crystal	system	theory	remark	result
Y$_2$Si$_2$O$_7$ glass	one Kr atom	transition-state theory on PBE0-D3(BJ) on r2SCAN+rVV10 geometries	not checked against measurements; a learned potential made the glass; uncertain by an order of magnitude or more; a real film may be far more permeable; in some cells a lower path may be missing, or counted from a lower form of the glass	log10 permeability in mol/(m s Pa) at 25 °C (dilute-gas limit, median of 5 cells) -90.6; log10 permeability in mol/(m s Pa) at 200 °C (dilute-gas limit, median of 5 cells) -62.4; log10 permeability in mol/(m s Pa) at 400 °C (dilute-gas limit, median of 5 cells) -48.2; log10 permeability in mol/(m s Pa) at 900 °C (dilute-gas limit, median of 5 cells) -33.7
amorphous GeO2	one H2O molecule, at one cell's bottleneck, in a ring of 9 Ge and 9 O atoms, centred 2.26 Å from the nearest atom of the undisturbed glass, closest contact H to O 1.86 Å	transition-state theory on r2SCAN+rVV10	not checked against measurements; a learned potential made the glass; a lower path may be missing; uncertain by an order of magnitude or more; a real film may be far more permeable	log10(P in mol/m/s/Pa) for the given cell, dilute-gas regime, 200 °C -14.1; log10(P in mol/m/s/Pa) for the given cell, dilute-gas regime, 400 °C -14.4
La$_2$Si$_2$O$_7$ glass	one He atom	transition-state theory on rev-vdW-DF2 on r2SCAN+rVV10 geometries	not checked against measurements; a learned potential made the glass; uncertain by an order of magnitude or more; a real film may be far more permeable	log10 permeability in mol/(m s Pa) at 25 °C (dilute-gas limit, median of 5 cells) -30.4; log10 permeability in mol/(m s Pa) at 200 °C (dilute-gas limit, median of 5 cells) -23.9; log10 permeability in mol/(m s Pa) at 400 °C (dilute-gas limit, median of 5 cells) -20.7; log10 permeability in mol/(m s Pa) at 900 °C (dilute-gas limit, median of 5 cells) -17.5